Within HSE06-D3(BJ)//r2SCAN+rVV10, the reaction SiH2Cl2(g) → SiHCl2* + H* (dissociative adsorption; SiHCl2 goes to the P atom and H to the Si atom) at the two atoms of one dimer (bare Si and bare P) on 2×1 reconstruction of the clean Si(001) surface (2.36 nm² cell) (remark: r2SCAN+rVV10 missed its lab check on barriers; a lower path may exist; its electronic state is in doubt) is found to have an activation barrier (from the adsorbed state) of 0.63 eV, a transition-state energy (relative to the separated reactants) of 0.00 eV, a reverse barrier of 1.71 eV and an overall barrier (largest rise from any state to a later one) of 0.63 eV.
Within transition-state theory on optB88-vdW//r2SCAN+rVV10, the reaction HfCp(NMe2)3 → Hf(C5H5)(NMe2)2* + NMe2* (HfCp(NMe2)3 = (cyclopentadienyl)tris(dimethylamido)hafnium) at a full inhibitor layer of ethanol (bound by EtOH → C2H5O* + ½ H2; 4.7 per nm²) on bare Cu(111) (1.48 nm² cell, gas at 10 Pa) (remark: not checked against measurements; a surface atom is drawn up, over an unknown barrier; an unconfirmed saddle; includes a rearrangement of the surface; the inhibitors move aside, over an unknown barrier; the product can fall back, so it assumes a further step that takes 1 s; with estimated vibrations) is found to have a log10 of the net rate per site in s⁻¹, ignoring competing reactions (150 °C) of -17.2, a log10 of the net rate per site in s⁻¹, ignoring competing reactions (250 °C) of -17.2 and a log10 of the net rate per site in s⁻¹, ignoring competing reactions (350 °C) of -17.2.
A vacancy–vacancy defect pair (Va_{O}–Va_{Zr}) in ordered Hf0.5Zr0.5O2 in Pc, #7 (polar orthorhombic phase, Hf and Zr in alternate (001) planes, charge -1, spin 1/2, on the O site with 1 Hf and 2 Zr at a mean 2.11 Å, about C1 symmetry, nucleus: Zr with 8 O at 2.04 to 2.73 Å, 2.73 Å from the atom with the most spin) was studied in PBEsol on HSE06 geometries (remark: this charge is never the stable one), where its quadrupole coupling eQVzz/h of ⁹¹Zr equals -22.3 MHz and its net spin on the atom (in its Voronoi cell) equals -0.007 electrons.
the gas-phase ion-pair formation e⁻ + HfCpF → HfCp⁺ + F⁻ + e⁻ was studied in CCSD(T)//ωB97X-D3(BJ) (remark: not checked against measurements; a ground state's spin is unsure), where its thermochemical threshold energy at 0 K equals 9.61 eV.
Within rev-vdW-DF2, adsorbed IrH(PF3)4 on the Si-terminated (011) facet of IrSi (axes chosen so that b < a < c) (remark: this method missed its lab check on binding energies) is found to have a harmonic free energy of adsorption at 10 Pa (200 °C) of 0.58 eV, a harmonic free energy of adsorption at 10 Pa (300 °C) of 0.89 eV and a harmonic free energy of adsorption at 10 Pa (400 °C) of 1.20 eV.
Within ωB97M-V/SMD//B3LYP-D4, the first transition state in the aqueous cleavage of the Si-N bond of Si(OH)3-NHSiH3 (a cluster model of silicon nitride) by HF with H3PO4 (3 further explicit waters, etchant at 1 mol/L, its parts already together, associative path; at this point: Si-F forms) is found to have a Si-N Wiberg bond order (bond to the leaving group) of 0.50, an intrinsic atomic orbital charge on the central Si of 1.90 e, an intrinsic atomic orbital charge on the leaving N of -0.95 e and a Si-F Wiberg bond order (forming bond) of 0.17.
Within r2SCAN+rVV10, Mo(CO)6 adsorbed on a full inhibitor layer of 3-hexyne (bound by hexyne → C6H9* + ½ H2; 3.4 per nm²), less one molecule per cell, on clean tungsten (110) surface (1.48 nm² cell) (remark: the adsorbed molecule has taken so much charge that it has all but reacted) is found to have a shortest distance from the molecule's C to the surface's W of 2.02 Å, a height of the precursor's Mo above the undisturbed layer's top heavy atom of -1.6 Å and a net Bader charge of the adsorbed molecule of -3.73 e.
Within r2SCAN ΔSCF on r2SCAN+rVV10 geometries, a Si atom (in F2Si; bonded to 2 F, and to Si and Ge of the surface) of reacted SiF2 (inserted into a surface Ge-Si bond) on (100)-oriented Si0.5Ge0.5 in the 2×1 dimer reconstruction with one chemisorbed H at every dimer atom (coverage 0.82 per nm²) (remark: not checked against measurements; one random arrangement of the alloy; other products may be lower) is found to have a core-level Si 2p3/2 binding-energy shift (relative to Si bonded to 2 F in gaseous SiF2) of -3.92 eV, an initial-state part of the Si 2p3/2 shift (relative to Si bonded to 2 F in gaseous SiF2) of -0.28 eV and a final-state (screening) part of the Si 2p3/2 shift (relative to Si bonded to 2 F in gaseous SiF2) of -3.64 eV.